La3N3O4Ti2 (space group I-4m2) by SevenNet-0 (machine-learned potential) → enthalpy of formation -2.54 eV/atom
AlGa5N6 (space group Cm) by LDA (remark: doubtful: it includes the strain energy of another functional's geometry) → enthalpy of formation -0.87 eV/atom
AlGaIn2P4 (space group P3m1), P3m1 site ordering, fraction of unlike pairs = 40% by GFN1-xTB (tight binding) → energy per atom referenced to the P3m1-ordered phase with 20% unlike pairs -43.82 meV per atom
Ge2HfO8Zr (space group I-4) by GGA-PBE (remark: doubtful) → harmonic average of the effective mass of holes over crystal directions 1.484 m_e
Ba2ZrTiO6 (space group Fm-3m), at 10 GPa by PET-MAD-S 1.6 (machine-learned potential) → volume 13.0 Å^3/atom
Al2BaO6Sn (space group I-42m) by r²SCAN → harmonic average of the effective mass of holes over crystal directions 1.149 m_e
AlGa2P3 (space group Imm2) by LDA → harmonic average of the effective mass of holes over crystal directions 0.245 m_e
BaAl2HfO6 (space group P4/mmm) by MACE-MPA-0 (machine-learned potential) → G_VRH 89.82 GPa, Hill-averaged Young's modulus 231.0 GPa, single-crystal elastic constant C11 274.1 GPa, single-crystal elastic constant C12 174.1 GPa, single-crystal elastic constant C13 106.7 GPa, single-crystal elastic constant C33 298.3 GPa
B2 HgMn, (111) in-plane biaxial strain of +1.5% by MACE-MPA-0 (machine-learned potential) → E_strained − E_unstrained 3.928 meV per atom, half-trace of the in-plane stress tensor (compression negative) 2.229 GPa
O6SnSr2Zr (space group Amm2) by r²SCAN (remark: doubtful) → calculated direct gap Eg,dir 3.777 eV
N4Ti2VZr (space group P2/m) by WC → DOS within ~0.2 eV of EF 0.440 states/eV per atom, spin polarization around the Fermi energy 0.54 %, maximum spin magnetic moment on a single atom 0.759 μ_B
Bi2Se3, sheet by revPBE+D3(BJ) → electron affinity (EA) 4.79 eV
O6Pb2SnTi (space group I4/m) by GGA-PBEsol → a-axis lattice constant 5.617 Å, c-axis length 8.074 Å, mass density 8.825 g/cm^3, nearest-neighbor distance averaged over all atoms 2.104 Å
CsLiTe2 (space group P6_3/mmc), at 1.5 GPa by SevenNet-0+D3(BJ) (machine-learned potential) (remark: doubtful: it relaxed to a cell whose proportions differ from the given one's by over 8%; without LO-TO splitting) → highest optical phonon frequency at Γ 225 cm-1
GeSi4C5 (space group P3m1) by GGA-PBEsol → harmonic average of the effective mass of holes over crystal directions 0.556 m_e
Zn4ZrP2As2 (space group P4/mmm) by GGA-PBE → DOS within ~0.2 eV of EF 0.174 states/eV per atom
B6N5P (space group R3), (0001) in-plane biaxial strain of -1.2% by GGA-PBEsol → conduction-band effective mass 0.40 m_e
C5Si4Sn (space group P3m1) by GLLB-SC → calculated direct gap Eg,dir 3.149 eV
Mo2S5Se3W2, nanosheet, +3.6% in-plane uniaxial strain perpendicular to the shortest lattice vector, other dimensions fixed by MS2 (remark: doubtful) → IP 5.39 eV
MgO2Zn (space group R-3m), ε_[0001] = -1%, uniaxial by GGA-PBEsol (remark: without LO-TO splitting) → highest optical phonon frequency at Γ 616 cm-1
sodium trivanadate (NaV3O8) (space group P2_1/m) by PBE+U → net spin moment 0.00 Bohr magnetons per atom
RbNaCuBr4 (space group I-4m2) by PET-OMat-S (machine-learned potential) → B0 11 GPa
Ba2LaNbO6 (space group P4/mmm) by GGA-PBEsol → mass density 6.102 g/cm^3, nearest-neighbor distance averaged over all atoms 2.265 Å, a-axis lattice constant 4.340 Å, c-axis length 8.704 Å, La-site bond length averaged over the 6 nearest neighbours 2.264 Å
cubic cadmium(II) fluoride by GGA-PBEsol → νH 0.372, speed of sound (longitudinal, polycrystalline) 4.849 km/s, polycrystalline shear wave velocity 2.188 km/s, Debye characteristic temperature from elastic data 312.8 K [observed: Poisson's ratio 0.36 (fluorite, 295 K, Hill average of single-crystal constants, ultrasonic pulse), longitudinal speed of sound 4.838 km/s (fluorite, 295 K, Hill average of single-crystal constants, ultrasonic pulse), transverse speed of sound 2.274 km/s (fluorite, 295 K, Hill average of single-crystal constants, ultrasonic pulse), Debye temperature 328.5 K (fluorite, calorimetric)]